Calculated properties

Compound; Space group; Case; Functional; Remark; Result
Ru(0001)-p(2×2)-O (θ = 1/4, hcp sites); -; "C atom (bonded to 3 H and C; one of 2 alike) of intact adsorbed AlMe2(OiPr), surface concentration Γ = 0.99 nm⁻²"; r2SCAN on r2SCAN+rVV10 geometries; -; "ground-state Bader charge of C 0.04 e; Bader charge on core-ionised C, counting the hole's positive charge -1.08 e; adsorbate Bader electron gain in the core-hole state (overstates charge transfer) 0.29"
rock-salt ScAs; Fm-3m; r2SCAN structure; HSE06; -; "ballistic-limit conductance per cross-sectional area, current crossing the (001) plane 0.118 ×10¹⁵ S/m²; ballistic-limit conductance per cross-sectional area, current crossing the (110) plane 0.121 ×10¹⁵ S/m²; ballistic-limit conductance per cross-sectional area, current crossing the (111) plane 0.123 ×10¹⁵ S/m²"
β-ZrF4(100) surface; -; ligand transfer F* + SiCl2(CH3)2 → Cl* + SiFCl(CH3)2, which hands Cl to a top Zr atom (originally bonded to 6 F), 1.54 nm² slab cell; r2SCAN+rVV10; -; "interatomic Cl-Zr distance in the activated complex (bond made by the reaction) 2.52 Å; interatomic Si-F distance in the activated complex (bond made by the reaction) 2.11 Å; silicon-chlorine distance in the transition-state geometry, for the bond that breaks 2.52 Å; fluorine-zirconium distance in the transition-state geometry, for the bond that breaks 2.03 Å; ν_imag of the transition state (lower bound) 193 1/cm"
gaseous Pb(OH)⁻; -; triplet, anion of: hydroxolead; ωB97X-D3(BJ); -; zero-point energy EZP 0.308 eV
the aqueous conversion of [Bi(NH3)4(H2O)4]³⁺ (distorted dodecahedral, singlet) to [Bi(NH3)4(H2O)3]³⁺ (pentagonal bipyramidal, singlet); -; balanced by liquid water; LC-ωPBE-D3(BJ)/SMD//B3LYP-D4 with no outer waters; not checked against measurements; standard Gibbs energy change (ΔG°, 25 °C) -6.3 kJ/mol
bare monoclinic ZrO2(-111); -; reaction Zr(acac)4* + 4 H* (on O) → Zr vacancy holding 4 H + Zr(acac)4(g) at a top Zr atom (originally bonded to 6 O), 1.33 nm² cell; ωB97M-V//r2SCAN+rVV10; "not checked against measurements; a state may be metastable; crowded by its periodic images"; energy to desorb the etch product 4.42 eV
GaN; #186; wurtzite phase, sheared on the (0001) plane in the [1-100] direction at a fixed pressure of −2 GPa, remaining stresses relaxed, stress and strain measured from the hydrostatically loaded crystal; r2SCAN; -; normal strain εn across the shear plane at γ = 35.9% 1.1 %
gas-phase dissociative ionization e⁻ + InMe3 → InMe2 + CH3⁺ + 2 e⁻; -; -; B2GP-PLYP-D3(BJ)//ωB97X-D3(BJ); not checked against measurements; Eth (thermochemical, 0 K) 12.40 eV
product complex (PC) for the abstraction TiCl4(g) + H(g) → TiCl3(g) + HCl(g); -; doublet state; PBE0-D3(BJ)//ωB97X-D3(BJ); not checked against measurements; enthalpy relative to the separated reactants at 298 K -92.8 kJ/mol
bare Si0.5Ge0.5(100), with buckled dimers (p(2×2)); -; reaction PCl3 → PCl2* + Cl*, 1.22 nm² cell, gas at 10 Pa; transition-state theory on optB88-vdW//r2SCAN+rVV10; "r2SCAN+rVV10 missed its lab check on sticking probabilities; an upper limit; no saddle was found; one random arrangement of the alloy"; log10 of the reaction probability per surface collision at 250 °C 0.0
elementary step CH3CHCH2* → CH2CHCH2* + H* at the Al/Ni-terminated (110) surface of NiAl; -; -; harmonic transition-state theory on r2SCAN+rVV10//rev-vdW-DF2; the same calculation in rev-vdW-DF2 missed its lab check on barriers; "log10 of the forward rate constant in s⁻¹ at 200 °C 3.2; log10 of the forward rate constant in s⁻¹ at 300 °C 4.9; log10 of the forward rate constant in s⁻¹ at 400 °C 6.1; log10 of the reverse rate coefficient in s⁻¹ per surface site at 300 °C, for unit coverages of the reacting species 4.8; log10 γ at 300 °C, γ = reaction probability per gas-surface collision -7.6"
monoclinic ZrO2, space group P21/c, doped with iron (6.25% of cation sites) and containing 1.56% compensating oxygen vacancies; -; fully relaxed Zr30Fe2O63 supercell, one special quasi-random structure; LDA; not checked against measurements; "minimum pseudocubic lattice parameter 5.086 Å; intermediate axis length of the pseudocubic unit cell 5.153 Å; longest pseudocubic lattice parameter 5.244 Å"
low-cristobalite SiO2 (101) facet terminated by single silanols at 4.9/nm²; -; "O atom (in C2H8GaHfO3; bonded to H and Hf; accepting an H bond from O) of the adsorbed product of the step Hf-O-H* + GaMe3 → Hf-O-GaMe2* + CH4 (earlier: HfCl4 binds at O-H and loses Cl as HCl, then H2O replaces the grafted group's Cl with OH, releasing HCl (three times)), surface concentration Γ = 0.61 nm⁻²"; r2SCAN ΔSCF on r2SCAN+rVV10 geometries; "not checked against measurements; the product may have lower forms"; "O 1s XPS peak shift in binding energy, referenced to O with 2 bonded H neighbours in H2O vapour -2.15 eV; O 1s initial-state shift vs. O bound to 2 H in H2O(g) 0.42 eV; electronic relaxation part of the oxygen 1s XPS shift, referenced to O attached to 2 H in H2O vapour -2.57 eV"
α-SnO; #129; Al in an interstitial position, under the most favourable growth conditions for the dopant, Δμ_Al = -4.02 eV relative to the elemental phase; r2SCAN+rVV10 with HSE06 band edges; "an unsure finite-size correction; a lower state may be missing; not checked against measurements"; "formation energy (charge +1, Fermi level at VBM) 4.24 eV; formation energy (EF = Eg/2) 4.37 eV"
unsupported (0001) slab of corundum-type α-Al2O3 (space group R-3c) containing 8 cation layers; -; 1 O removed from each face of the 20 Å² slab cell with 2 F added for each one, indexed using cell edges of 4.8, 4.8 and 13.0 Å; PBEsol on r2SCAN+rVV10 geometries; not checked against measurements; "specific surface energy (mean of both faces, relative to the crystal and free HF and H2O at 0 K) 0.15 J/m2; energy relative to the bulk α (corundum, R-3c) phase and free HF and H2O at 0 K 23.3 meV per cation; reaction energy ΔEr of the pristine film with HF, releasing H2O, per O replaced by 2 F (negative if favourable) -2.073 eV; vacuum-level difference ΔE_vac between the two sides (absolute value) 0.00 eV"
fcc Ir(110) roughened by a half-monolayer strip of its own atoms between two straight steps; -; terrace width of about 15.4 Å, 84 Å² surface unit cell; PBEsol + Boltzmann transport; the same calculation in r2SCAN missed its lab check; "drift-momentum loss fraction 1 − p on electron scattering (specular = 0) 0.678; current-direction-averaged slope of film resistivity versus inverse thickness per surface, thick-film limit 4.71 μΩ cm nm; single-surface contribution to Δρ·d in a thick film with [1-10] current parallel to the steps 3.16 μΩ cm nm; per-surface coefficient of the 1/thickness term in thick-film resistivity along [001], across the steps 6.24 μΩ cm nm"